Calculated properties

harmonic transition-state theory on rev-vdW-DF2 predicts that CHCCC(ads) → CCCC(ads) + H(ads) on the Ru(10-15) surface (remark: this method missed its lab check on barriers) has a log10 kf(200 °C) in s⁻¹ of 7.5, a log10 kf(300 °C) in s⁻¹ of 8.5, a log10 kf(400 °C) in s⁻¹ of 9.1 and a log10 of the backward rate constant in site⁻¹ s⁻¹ at 300 °C and unit coverages of 6.3. harmonic transition-state theory on rev-vdW-DF2 gives the reaction N2H4* → 2 NH2* on Ir(111) precovered with 13.6 F per nm² (1.03 nm² cell) (remark: this method missed its lab check on clean surfaces' barriers; no saddle, and the path may rise further) a log10 kf(200 °C) in s⁻¹ of 5.9, a log10 kf(300 °C) in s⁻¹ of 7.3, a log10 kf(400 °C) in s⁻¹ of 8.3 and a log10 of the backward rate constant in site⁻¹ s⁻¹ at 300 °C and unit coverages of 8.0. harmonic transition-state theory on optB88-vdW//rev-vdW-DF2 predicts that MoO2Cl2* dissociation to MoO2Cl* + Cl* on H/Mo(110) with 5.3 H atoms/nm² (1.12 nm² cell) (remark: the same calculation in rev-vdW-DF2 missed its lab check on clean surfaces' barriers; it may split as it lands; may be too fast, as any rise to the separated fragments isn't counted) has a log10 kf(200 °C) in s⁻¹ of 8.1, a log10 kf(300 °C) in s⁻¹ of 8.9 and a log10 kf(400 °C) in s⁻¹ of 9.5.